First-principles data

| Crystal | Case | Method | Remark | Energy of the heaped or upright form less the flat-lying form [eV] |
|---|---|---|---|---|
| a 6-atom Mo cluster on TiN(111), with a full layer of O in the places of the next N | unreacted with the surface | r²SCAN+rVV10 | this method missed its lab check; an idealized termination | -0.12 |
| manganese cluster (n = 6) on a bare TaN(100) substrate in the distorted cubic phase | non-reacted adsorption configuration | RPBE | the same calculation in r2SCAN+rVV10 missed its lab check; a larger cell may hold a lower, longer shape; rests on an intact structure that is metastable against reacting with the surface; a soft, vacancy-free slab, unlike the real crystal | -0.33 |
| adsorbed Cu cluster of 6 atoms on fluorinated alpha-Al2O3 (0001) having 15.3 F/nm² in bridging positions | non-reacted adsorption configuration | HSE06+D3(BJ)//r²SCAN+rVV10 | the same calculation in r2SCAN+rVV10 missed its lab check | 0.29 |
| 6-atom Cu nanocluster on the Si(100)-(2×1) surface whose dimer atoms are each terminated by one H | non-reacted adsorption configuration | rev-vdW-DF2 | the same calculation in r2SCAN+rVV10 missed its lab check; rests on an intact structure that is metastable against reacting with the surface; the flat form isn't level | -0.15 |
| Ta cluster (n = 4) deposited on α-cristobalite SiO2(101) with 4.9 Q³ (single) silanols per nm² | non-reacted adsorption configuration | GGA-PBEsol | the same calculation in r2SCAN+rVV10 missed its lab check; may include a change of the surface itself; rests on an intact structure that is metastable against reacting with the surface | -1.24 |
| 6-atom Ti cluster on single-layer hexagonal BN | non-reacted adsorption configuration | GGA-PBEsol | the same calculation in r2SCAN+rVV10 missed its lab check | -0.78 |
| Mo_5 cluster supported on a MoS2 monolayer | non-reacted adsorption configuration | GGA-PBEsol | the same calculation in r2SCAN+rVV10 missed its lab check; rests on an intact structure that is metastable against reacting with the surface; the flat form isn't level | -1.69 |
| iridium cluster (n = 6) on a bare TiC(100) substrate | non-reacted adsorption configuration | RPBE | the same calculation in r2SCAN+rVV10 missed its lab check; a larger cell may hold a lower, longer shape | 0.82 |
| Ag_5/graphene | non-reacted adsorption configuration | rev-vdW-DF2 | the same calculation in r2SCAN+rVV10 missed its lab check; the program warned about an electronic state | 0.18 |
| Co_6 cluster on uncovered β-Si3N4(0001) | non-reacted adsorption configuration | HSE06+D3(BJ)//r²SCAN+rVV10 | the same calculation in r2SCAN+rVV10 missed its lab check; an atom lies within the surface; the program warned about an electronic state; the surface is metastable, as it has a lower form | 1.28 |
| Mn6/W(110) | non-reacted adsorption configuration | r²SCAN+rVV10 | this method missed its lab check | 1.58 |
| Pt6/Cu(111) | non-reacted adsorption configuration | GGA-PBEsol | the same calculation in r2SCAN+rVV10 missed its lab check; a larger cell may hold a lower, longer shape | 1.29 |